crystal & theory & remark & result \\
\hline
gas-phase reaction ZnMeF → ZnF + Me & ωB97M(2)//PBE0-D3(BJ) & the same calculation in ωB97M-V missed its lab check & bond dissociation enthalpy, ΔH_298 323.9 kJ mol⁻¹ \\
the gas-phase dissociation MoOCl(OEt) → MoOCl + OEt & ωB97M-V//ωB97X-D3(BJ) & not checked against measurements; a structure keeps a stray imaginary mode & D_0 4.07 eV \\